[PBEsol with a finer k-mesh on r2SCAN+rVV10 geometries] a shorted capacitor of polar (Pca21) ZrO2 (001) between Mo(110) electrodes, 8 cation planes thick, bcc Mo strained to fit the film, abrupt single-domain model, polarization counted from cubic fluorite, with 1 O removed for each outermost cation at its top interface, polarized away from the top interface (remark: not checked against measurements; an energy is sensitive to the k-mesh; includes any change in the interface's reconstruction): energy relative to the stoichiometric interface (O2 reference at 0 K, uncorrected) = 4.33 eV per O removed